Within MACE-MPA-0 (machine-learned potential), ScGaAlN3 (Imm2) (-3% biaxial strain in the (001) plane) is found to have an E_strained − E_unstrained of 27.54 meV atom⁻¹ and a mean biaxial stress (tension positive) of -15.20 GPa.
Ge (P43212) (-1.5% biaxial strain in the (001) plane) was studied in SevenNet-0 (machine-learned potential), where its E_strained − E_unstrained equals 1.878 meV atom⁻¹ and its mean biaxial stress (tension positive) equals -0.948 GPa.
In3P2As (P-3m1) (+0.5% uniaxial strain along [0001]) was studied in GFN1-xTB (tight binding), where its E_strained − E_unstrained equals 0.156 meV atom⁻¹ and its applied uniaxial stress (σ > 0 for tension) equals 0.301 GPa.
Within r2SCAN meta-GGA, K2Li4LaAcAs4 (C2/m) (+1% biaxial strain in the (001) plane) is found to have an E_strained − E_unstrained of 1.096 meV atom⁻¹ and a mean biaxial stress (tension positive) of 0.678 GPa.